Simulation summary

formula, symmetry, system, theory, remark, result
baddeleyite-type hafnium(IV) oxide, -, "Cu–Y complex (Cu_i–Y_Hf), charge +1, spin 1/2, about C1 symmetry, nucleus: Cu with 4 O at 1.90 to 1.92 Å and 2 Hf at 2.55 Å, part of the defect and with the most spin", hybrid DFT (HSE06), -, atomic spin population (Voronoi partitioning) 0.635 electrons; Ns↑ − Ns↓ in the atom's PAW sphere -0.001 electrons; p-projected spin magnetization within the atom's PAW sphere -0.006 electrons; atomic d spin population ρd (PAW sphere) 0.657 electrons
diamond cubic Si, Fd-3m, "Au on Si's site next to interstitial vanadium (V, which isn't a vacancy), charge +1, spin 1/2, about C2v symmetry, nucleus: Au with 4 Si at 2.40 to 2.46 Å and 1 V at 2.75 Å, part of the defect, 2.75 Å from the atom with the most spin", DD-PBE0 on HSE06 geometries, the ground state is unsure; may be spin-contaminated, atomic spin population (Voronoi partitioning) -0.218 electrons